Simulation summary

| crystal | symmetry | case | theory | remark | energy per atom referenced to the C2/m-ordered phase with 67% unlike pairs [meV per atom] |
|---|---|---|---|---|---|
| Li3SbNi2O6 | C2/m | C2/m site ordering, fraction of unlike pairs = 56% | GGA-PBEsol | doubtful: it includes the strain energy of another functional's geometry | 38.98 |
| Na2AgAl3O6 | C2/m | C2/m site ordering, fraction of unlike pairs = 56% | AM05 | doubtful: it includes the strain energy of another functional's geometry | -3.897 |
| Zr2SnPtS8 | C2/c | - | GGA-PBEsol | doubtful: it includes the strain energy of another functional's geometry | -7.121 |